Q: What does r²SCAN+rVV10 give for an isolated slab with 3 metal-atom layers built from bulk non-polar Pbcn HfO2 in the (101) orientation (indexed on a 4.9 × 5.7 × 5.2 Å cell, bare) (remark: not checked against measurements; the film left that phase as it relaxed, and what it became depends on the search; the k-mesh can miss a band edge)?
A: The ionisation energy (mean of both faces) is 7.08 eV, the electron affinity (mean of both faces) is 2.50 eV and the calculated band gap (counting any surface states) is 4.59 eV.

Q: What does r²SCAN+rVV10 give for rutile TiO2 with 2 Al for Ti and 1 O vacancy in 16 formula units (lowest arrangement found, (101) film at +1% biaxial strain, space group P1, the ideal rutile cell's axes) (remark: this method missed its lab check; the rutile cell can't hold a distortion that may lower it; for one orientation of the dopants; the cell is polar, so this may be a frozen ferroelectric's response; r2SCAN+rVV10 missed a lab check of how strain shifts anatase's soft mode; undoped rutile TiO2 comes out much too soft)?
A: The soft-mode frequency along a is 68 cm-1, the soft-mode frequency along b is 68 cm-1, the soft-mode frequency along c is 61 cm-1, the soft-mode share of the ionic permittivity along a is 0.12, the soft-mode share of the ionic permittivity along b is 0.13 and the soft-mode share of the ionic permittivity along c is 0.68.

Task: estimate the rev-vdW-DF2 result for SiFCH3_ads on tungsten (110).
Answer: net Bader charge on the adsorbate -0.34 e, work function change on adsorption (one adsorbate per 1.14 nm²) -0.19 eV and highest harmonic wavenumber of the adsorbate 3030 cm-1

Task: estimate the rev-vdW-DF2 result for Ru(cymene)(chd) adsorbed on Ru(10-15) precovered with 5.9 O per nm² (1.69 nm² cell, chd: 1,3-cyclohexadiene, cymene: p-cymene) (remark: the layer rearranges into a higher form than its reference, and a lower one may exist; an adsorbed state may be short-lived; it may split as it lands; the search may have missed a lower arrangement of the layer).
Answer: net Bader charge on the adsorbate -0.14 e, work function change on adsorption -1.36 eV and highest harmonic wavenumber of the adsorbate 3072 cm-1

Task: estimate the optB88-vdW//rev-vdW-DF2 result for Pt(CH3)2(cod) adsorbed on Si-terminated PtSi(011) (axes b < a < c) (cod: 1,5-cyclooctadiene) (remark: the same calculation in rev-vdW-DF2 missed its lab check).
Answer: adsorption energy (negative if bound) -2.13 eV and formation energy (against Pt(s), CH4(g) and H2(g)) 7.74 eV

Q: What does PBEsol ΔSCF on r²SCAN+rVV10 geometries give for a surface O atom (bonded to 2 Al, and to Zn of the adsorbate; accepting an H bond from O; 0.1 Å below the adsorbate-free surface's top heavy atom) beside the adsorbed product of the step O-H* + ZnEt2 → O-ZnEt* + C2H6 on hydroxylated α-Al2O3(0001), with 15.3 bridging OH per nm² (coverage 0.73 per nm²) (remark: its lab check passed, but had no case like this; the product may have lower forms)?
A: The core-level O 1s binding energy (from the vacuum level of the adsorbate-free surface, calibrated to one measured line) is 533.63 eV and the core-level O 1s binding-energy shift (relative to the substrate's own line) is -0.71 eV.

Task: estimate the r²SCAN-D4//ωB97X-D3(BJ) result for the gas-phase dissociative electron attachment e⁻ + SnMe3Et → SnMe3⁻ + C2H5 (remark: not checked against measurements).
Answer: thermochemical threshold energy at 0 K 0.96 eV

Task: estimate the ωB97X-D3(BJ) result for gaseous BCl(OH)2⁺ (doublet, cation of: chlorodihydroxyborane).
Answer: Hirshfeld charge on the B atom 0.40 e, Hirshfeld charge on the Cl atom 0.50 e, Hirshfeld charge on each hydroxo ligand 0.05 e, Hirshfeld spin population on the B atom 0.02, Hirshfeld spin population on the Cl atom 0.94 and Hirshfeld spin population on each hydroxo ligand 0.02

Task: estimate the HSE06 result for the point defect N(i) in zinc-blende InAs.
Answer: distance from the N atom to its nearest neighbour, As (charge +1) 1.77 Å and distance from the N atom to its nearest neighbour, As (charge 0) 1.78 Å

Task: estimate the r²SCAN+rVV10 result for polar orthorhombic Hf0.5Zr0.5O2 (space group Pca2_1) with 12.5% of the cations replaced by La and 12.5% by Ta (stress-free, one quasi-random Hf12Zr12La4Ta4O64 cell, single domain, axis 1 the long one and 3 along the polarization as counted from fluorite) (remark: not checked against measurements; the polar phase is strongly distorted).
Answer: piezoelectric constant e33 -2.81 C/m², piezoelectric constant e31 -2.83 C/m², piezoelectric constant e32 -2.39 C/m², piezoelectric constant e15 -0.42 C/m² and piezoelectric constant e24 1.12 C/m²

Q: What does r2SCAN give for Cu at the Σ7 symmetric tilt GB with (321) boundary plane and [-111] rotation axis in fcc Al (substituting for Al 1.2 Å from the boundary plane, one solute atom per 1.19 nm²) (remark: this method missed its lab check)?
A: The segregation energy from a substitutional site in bulk Al (negative if bound) is -0.15 eV.

Q: What does HSE06 + Boltzmann transport with a constant relaxation time give for Ta3Ca2Li2O10 (I4/mmm) (r2SCAN structure) (remark: the same calculation in r2SCAN missed its lab check on Hall coefficients for a constant mean free path; so anisotropic that a polycrystal's value can lie far from the mean; numerically unsure, as it hardly conducts in one direction)?
A: The ordinary weak-field Hall coefficient at 295 K (negative if electron-like) (field along a) is 11.5 ×10⁻¹⁰ m³/C, the ordinary weak-field Hall coefficient at 295 K (negative if electron-like) (field along c) is -13.2 ×10⁻¹⁰ m³/C and the ordinary weak-field Hall coefficient at 295 K (negative if electron-like) (averaged over directions) is 3.28 ×10⁻¹⁰ m³/C.

Q: What does r²SCAN-D4//PBE0-D3(BJ) give for the gas-phase reaction Ti(iPr)(OMe)3 → TiH(OMe)3 + propene (remark: not checked against measurements)?
A: The activation enthalpy at 298 K (one step) is 137.7 kJ/mol.

Task: estimate the PBEsol result for Hf0.5Zr0.5O2 in the tetragonal P42/nmc structure with Cd replacing 3.12% of the cations, charge-balanced by vacancies on 1.56% of the O sites (stress-free, one quasi-random Zr16Hf15CdO63 cell) (remark: the same calculation in r2SCAN+rVV10 missed its lab check).
Answer: energy relative to the polar Pca21 phase 37.1 meV per formula unit

Task: estimate the RPBE result for an S vacancy near the interface of amorphous Al2O3 on monolayer MoS2 (1.5 Å into the monolayer MoS2 from interface 1, total charge 0, reaction: the S vacancy + H2 → 2 H on its cations) (remark: one path at one site in one model; not checked against measurements).
Answer: energy of the initial state relative to the neutral site alone and H2 in the gas 0.39 eV, energy of the transition state relative to the neutral site alone and H2 in the gas 1.08 eV and energy of the final state relative to the neutral site alone and H2 in the gas 0.20 eV

Task: estimate the optB88-vdW//rev-vdW-DF2 result for *AlBr2Cl → *AlBr2 + *Cl on the Al/Sc-terminated Al3Sc(111) facet (remark: this method puts whole depositions too far uphill).
Answer: reaction energy (each species adsorbed separately) -0.12 eV